Task: estimate the PBEsol result for rhombohedral intermetallic MgFe₄Ga₃ in R3̄m, rhombohedral (P = 8 GPa).
Answer: DOS within ~0.2 eV of EF 1.175 states/eV per atom, spin polarization ratio near the Fermi energy -70.03 % and largest on-site spin moment 1.414 Bohr magnetons

Task: estimate the BEEF-vdW result for A15 V₃Sn in Pm3̄n, cubic (-1.2% axial strain in the [111] direction).
Answer: DOS within ~0.2 eV of EF 1.634 states/eV per atom, E(ε) − E(0) -0.129 meV/atom and applied uniaxial stress (σ > 0 for tension) 0.047 GPa

Q: What does HSE06 give for Cu3Au-type Ni₃Sn (+2.4% strain along [001], no Poisson relaxation) (remark: doubtful: the average over energy may be far from the value at the Fermi level itself, and can even change the other way)?
A: The DOS within ~0.2 eV of EF is 0.340 states/eV per atom.

Q: What does PBEsol give for tetragonal intermetallic Ta₃Ag₂ in I4/mmm, tetragonal?
A: The DOS within ~0.2 eV of EF is 0.600 states/eV per atom, the arithmetic mean of the Voigt and Reuss shear moduli is 74.04 GPa, the Hill-averaged Young's modulus is 195.5 GPa, the C11 is 248.1 GPa, the C12 is 170.0 GPa and the C13 is 137.2 GPa.